{"compound": "CaMgIn2", "space_group": "Fm-3m", "method": "r2SCAN+D3(BJ)", "volume per atom [Å³/atom]": 25}
{"compound": "SnSrP2O8", "space_group": "C2/m", "method": "DFT-PBEsol", "lowest ω_opt(Γ) (< 0 if imaginary) [1/cm]": -37.64, "average high-frequency dielectric constant": 2.987, "long-wavelength index of refraction (isotropic average)": 1.728}